Calculated properties

r²SCAN predicts that an In atom (bonded to 5 O; 2.63 Å from the defect) at interstitial H (charge -1; as H on metal; nearest metals Ga at 1.6 Å, Ga at 2.0 Å, In at 2.6 Å, Zn at 3.5 Å and Zn at 3.5 Å) in amorphous InGaZnO4 (cooled at 270 K/ps) (remark: such values missed their lab check, which had only other elements; a learned potential made the glass; usually not the lowest form at this charge) has a ¹¹⁵In quadrupolar coupling constant C_Q of 215 MHz and a η (EFG) of 0.33. transition-state theory on r2SCAN+rVV10 predicts that the reaction O-H* + Ru(tmm)(CO)3 → O-Ru(CO)3(tmm·H)* (Ru(tmm)(CO)3 = tricarbonyl(trimethylenemethane)ruthenium) on a-HfO2 with a surface OH coverage of 6.7 per nm² (1.19 nm² slab cell, gas phase at 10 Pa) (remark: this method missed its lab check on sticking probabilities; one patch of a glass that a learned potential made; the product can fall back, so it assumes a further step that takes 1 s) has a log10 of the net rate per site in s⁻¹ at 150 °C, ignoring competing reactions of -7.5, a log10 of the net rate per site in s⁻¹ at 250 °C, ignoring competing reactions of -8.8, a log10 of the net rate per site in s⁻¹ at 350 °C, ignoring competing reactions of -9.7 and a log10 of the net rate per site in s⁻¹ at 450 °C, ignoring competing reactions of -10.4.